| Compound | Space group | Case | Functional | Remark | Result | experiment |
|---|---|---|---|---|---|---|
| Ta2Nb2Si3Ge | Pm, #6 | - | GGA-PBEsol | - | mean atomic volume 15.9 A^3/atom | - |
| SnGe | R-3m | - | GGA-PBEsol | doubtful: it includes the strain energy of another functional's geometry | enthalpy of formation 0.10 eV atom⁻¹ | - |
| Y2Te2Se | - | nanosheet | PET-OMAD-S+D3(BJ) (machine-learned potential) | - | enthalpy of formation -1.40 eV atom⁻¹ | - |
| germanium diselenide (GeSe2) | P-3m1, #164 | - | PBE+D3(BJ) | - | mass density 5.767 g/cm3; average nearest-neighbor distance 2.571 Å; length of lattice vector a 3.600 Å; lattice parameter c 5.914 Å; mean interatomic distance between germanium and its 6 nearest neighbouring atoms 2.571 Å | GeSe2 (layered, α-GeS2 type, P21/c): density = 4.39 g/cm³ |